Calculated properties

Sr4Au5Ge3 (Cm) by DFT (r2SCAN) => elastic shear modulus 25.9 GPa, Young's modulus (Y) 64.8 GPa, Poisson's ratio 0.25, crystal density 9.01 g/cm³, inverse volume compressibility 32.0 GPa, elastic anisotropy index Aᵁ 1.7
molybdenum chromium boride Mo3CrB4 (#44) by DFT (r2SCAN) => elastic shear modulus 214 GPa, Young's modulus (Y) 516 GPa, Poisson's ratio 0.21, crystal density 8.02 g/cm³, inverse volume compressibility 293 GPa, elastic anisotropy index Aᵁ 0.06
CoPtZn2 (Fm-3m) by DFT (r2SCAN) => elastic shear modulus 54.2 GPa, Young's modulus (Y) 146 GPa, Poisson's ratio 0.35, crystal density 12 g/cm³, inverse volume compressibility 161 GPa, elastic anisotropy index Aᵁ 3.6
Mg9Cu2Al3Si7 (P-6) by DFT (r2SCAN) => elastic shear modulus 52.9 GPa, Young's modulus (Y) 129 GPa, Poisson's ratio 0.22, crystal density 2.78 g/cm³, inverse volume compressibility 77.2 GPa, elastic anisotropy index Aᵁ 0.20
Al2O3 (C2/m) by DFT (r2SCAN) => elastic shear modulus 120 GPa, Young's modulus (Y) 304 GPa, Poisson's ratio 0.26, crystal density 3.68 g/cm³, inverse volume compressibility 215 GPa, elastic anisotropy index Aᵁ 0.87; vs observed: Al2O3 (R-3c): Young's modulus = 380 GPa (FP fiber), Poisson's ratio = 0.25 (engineering ceramic); Al2O3 (phase not stated): shear modulus = 163 GPa (polycrystal, 298 K), density = 3.97 g/cm³ (298 K, fiber), bulk modulus = 252.5 GPa (isothermal)
Na4Ge2Se5 (#2) by r²SCAN+rVV10 => elastic shear modulus 17.6 GPa, Young's modulus (Y) 43.5 GPa, Poisson's ratio 0.23, crystal density 3.88 g/cm³, inverse volume compressibility 27.1 GPa, elastic anisotropy index Aᵁ 0.33; vs observed: Na4Ge2Se5 (monoclinic): density = 3.75 g/cm³ (directly measured density)
ScHf2Ni4Si4 (Immm) by DFT (r2SCAN) => elastic shear modulus 113 GPa, Young's modulus (Y) 279 GPa, Poisson's ratio 0.23, crystal density 8.09 g/cm³, inverse volume compressibility 173 GPa, elastic anisotropy index Aᵁ 0.05
iron germanide Fe4Ge (#2) by DFT (r2SCAN) => elastic shear modulus 72.1 GPa, Young's modulus (Y) 189 GPa, Poisson's ratio 0.31, crystal density 8.11 g/cm³, inverse volume compressibility 167 GPa, elastic anisotropy index Aᵁ 2.1
Ti-Ru compound Ti2Ru (#139) by DFT (r2SCAN) => elastic shear modulus 88.1 GPa, Young's modulus (Y) 226 GPa, Poisson's ratio 0.28, crystal density 7.18 g/cm³, inverse volume compressibility 174 GPa, elastic anisotropy index Aᵁ 0.30
Pr-Mg-Pt compound PrMgPt (#189) by DFT (r2SCAN) => elastic shear modulus 24.8 GPa, Young's modulus (Y) 67.5 GPa, Poisson's ratio 0.36, crystal density 8.68 g/cm³, inverse volume compressibility 80.5 GPa, elastic anisotropy index Aᵁ 0.31
MnNi3Ga (C2/c) by DFT (r2SCAN) => elastic shear modulus 60.5 GPa, Young's modulus (Y) 163 GPa, Poisson's ratio 0.34, crystal density 8.61 g/cm³, inverse volume compressibility 174 GPa, elastic anisotropy index Aᵁ 5.4
Y-Mg-Au-In compound YMg2Au4In (#166) by DFT (r2SCAN) => elastic shear modulus 28.7 GPa, Young's modulus (Y) 77.0 GPa, Poisson's ratio 0.34, crystal density 10.8 g/cm³, inverse volume compressibility 78.4 GPa, elastic anisotropy index Aᵁ 1.2